{"formula": "monoclinic Cd3Hg3Se2Te4", "sg": "Cm, monoclinic", "case": "ε_[010] = +1.2%, uniaxial", "xc": "hybrid DFT (HSE06)", "calculated band gap [eV]": 0.65}
{"formula": "tetragonal Mg2CoAg", "sg": "P4/mmm, tetragonal", "case": "in the unit cell of Mg2PtAg", "xc": "DFT-LDA", "N(E) within ~0.2 eV of E_F [states/eV per atom]": 0.796, "DOS spin polarization near E_F [%]": -26.20, "largest local spin magnetic moment μ_spin [μ_B]": 0.165}
{"formula": "cubic BeZn3S4", "sg": "P-43m, cubic", "case": "ε_[001] = -0.8%, uniaxial", "xc": "hybrid DFT (HSE06)", "calculated direct gap E_g,dir [eV]": 4.007}
{"formula": "rhombohedral CdSnCl6", "sg": "R-3, rhombohedral", "xc": "TM", "atomic volume [Å³ per atom]": 24.2}
{"formula": "Sr2AuAs", "sg": "R-3m", "xc": "DFT (PBEsol)", "lowest Γ-point phonon frequency excluding acoustic modes (imaginary reported as negative) [cm-1]": 62.07}
{"formula": "trigonal HgAlSBr", "sg": "P3m1, trigonal", "xc": "DFT (r2SCAN)", "directionally averaged hole effective mass (harmonic mean) [m_0]": 0.678}
{"formula": "trigonal Sn3Pb3Si2", "sg": "P3m1, trigonal", "case": "ε_biax = -0.5% in the (0001) plane", "xc": "DFT (r2SCAN)", "lowest Γ-point phonon frequency excluding acoustic modes (imaginary reported as negative) [cm-1]": 19.72}
{"formula": "Ta4Cr3", "sg": "P6/mmm", "case": "+3.6% uniaxial strain along [0001]", "xc": "DFT (r2SCAN)", "calculated band gap [eV]": 0.00}
{"formula": "trigonal ordered HfS1.5Te0.5", "sg": "P3m1, trigonal", "xc": "rVV10", "elastic constant C33 [GPa]": 42.62, "elastic constant C44 [GPa]": 9.76, "VRH Poisson's ratio": 0.245}
{"formula": "monoclinic Mg3Zn3S2Se4", "sg": "Cm, monoclinic", "xc": "hybrid DFT (HSE06)", "calculated band gap [eV]": 3.00}
{"formula": "cubic AgCu4In", "sg": "F-43m, cubic", "xc": "hybrid DFT (HSE06)", "N(E) within ~0.2 eV of E_F [states/eV per atom]": 0.324}
{"formula": "TaTiWMo", "sg": "F-43m", "xc": "DFT (PBEsol)", "N(E) within ~0.2 eV of E_F [states/eV per atom]": 1.164, "mean magnitude of the group velocity on the Fermi surface [10⁵ m/s]": 5.238, "isotropic shear modulus μ (Hill approximation) [GPa]": 59.93, "VRH Young's modulus [GPa]": 165.1, "elastic constant C11 [GPa]": 315.9, "elastic constant C12 [GPa]": 178.5}
{"formula": "monoclinic CaThBr6", "sg": "C2/m, monoclinic", "xc": "PET-MAD-S 1.6+D3(BJ) (machine-learned potential)", "compression modulus [GPa]": 16}
{"formula": "BeMg3S3Se", "sg": "R3m", "xc": "PET-OMat-S (machine-learned potential)", "remark": "without LO-TO splitting", "highest-frequency Γ mode without LO–TO splitting [cm-1]": 590}
{"formula": "orthorhombic Lu3GeSe2", "sg": "Immm, orthorhombic", "xc": "LDA (VWN)", "N(E) within ~0.2 eV of E_F [states/eV per atom]": 0.262}
{"formula": "tetragonal Sc2RuNi", "sg": "P4/mmm, tetragonal", "xc": "DFT (r2SCAN)", "N(E) within ~0.2 eV of E_F [states/eV per atom]": 0.382}
{"formula": "PbCd2ZnSe4", "sg": "Pm", "case": "+2.4% biaxial strain in the (001) plane, other dimensions held", "xc": "SevenNet-0 (machine-learned potential)", "strain energy [meV per atom]": 8.949, "half-trace of the in-plane stress tensor (compression negative) [GPa]": 1.860}
{"formula": "monoclinic Ag2HfCl2Br4", "sg": "C2/m, monoclinic", "xc": "SevenNet-l3i5 (machine-learned potential)", "atomic volume [Å³ per atom]": 32.2}
{"formula": "tetragonal TaTiMo3", "sg": "I4mm, tetragonal", "xc": "EAM (force field)", "isotropic shear modulus μ (Hill approximation) [GPa]": 92.78, "VRH Young's modulus [GPa]": 242.6, "elastic constant C11 [GPa]": 322.3, "elastic constant C12 [GPa]": 158.3, "elastic constant C13 [GPa]": 154.7, "elastic constant C33 [GPa]": 306.7}
{"formula": "LiAgB2Se4", "sg": "I-4", "xc": "optB86b-vdW", "calculated band gap [eV]": 1.94}
{"formula": "orthorhombic TaNb2Al9", "sg": "Fmmm, orthorhombic", "xc": "DFT (r2SCAN)", "remark": "doubtful", "intrinsic resistivity at 300 K [μΩ cm]": 24.7}
{"formula": "orthorhombic BiNbO4", "sg": "Cmc21, orthorhombic", "xc": "MACE-MPA-0+D3(BJ) (machine-learned potential)", "E_form [eV/atom]": -2.26}
{"formula": "rhombohedral Al4C3", "sg": "R-3m", "xc": "MACE-MPA-0 (machine-learned potential)", "lowest Γ-point phonon frequency excluding acoustic modes (imaginary reported as negative) [cm-1]": 166.2}
{"formula": "MgCu2SnSe4", "sg": "P-42m", "xc": "PET-OMat-S (machine-learned potential)", "isotropic shear modulus μ (Hill approximation) [GPa]": 20.34, "VRH Young's modulus [GPa]": 54.05, "elastic constant C11 [GPa]": 69.14, "elastic constant C12 [GPa]": 45.57, "elastic constant C13 [GPa]": 43.64, "elastic constant C33 [GPa]": 68.79}
{"formula": "PdPtAgZn", "sg": "I4/mmm", "xc": "DFT-LDA", "calculated band gap [eV]": 0.00}
{"formula": "cubic MnRhPtSn", "sg": "F-43m, cubic", "xc": "DFT (PBEsol)", "E_form [eV/atom]": -0.33}
{"formula": "monoclinic Re3S4SeTe", "sg": "Cm, monoclinic", "xc": "TASK", "N(E) within ~0.4 eV of E_F [states/eV per atom]": 0.335}
{"formula": "anti-ThCr2Si2-type Er2BiO2", "sg": "I4/mmm", "xc": "LDA+U", "magnetic moment [μB/atom]": 1.19}
{"formula": "cubic BeCd3Te4", "sg": "P-43m, cubic", "xc": "DFT (PBEsol)", "n_e − n_o": 0.000}
{"formula": "tetragonal RuIr2CuAl4", "sg": "P4mm, tetragonal", "xc": "PBEsol+DMFT", "long-time d-shell moment in the paramagnet (maximum over sites) [μ_B]": 0.000, "maximum short-time (τ = 0) d-shell moment [μ_B]": 1.344, "ratio of the quasiparticle effective mass to the band mass": 1.036}
{"formula": "rhombohedral NiY2GeO6", "sg": "R-3, rhombohedral", "xc": "r2SCAN+rVV10", "E_form [eV/atom]": -2.79}
{"formula": "tetragonal AgAl2AsSe2", "sg": "I-4m2, tetragonal", "xc": "optB88-vdW", "calculated direct gap E_g,dir [eV]": 0.837}